Calculated properties

Formula, Space group, Case, Method, Minimum plasma frequency over polarization directions [eV], R at 532 nm [%], −ε′/ε″ (532 nm), L* value, a* value, Yellowness (b*)
YMgAl, #189, "wavelength: 532, thickness: 10", DFT (r2SCAN), 1.46, 64, 0.45, 83, -4, 4